First-principles data

| Crystal | Space group | Functional | net magnetic moment μ [μB/atom] |
|---|---|---|---|
| Na2RuBr6 | R-3 | DFT (PBEsol) | 0.22 |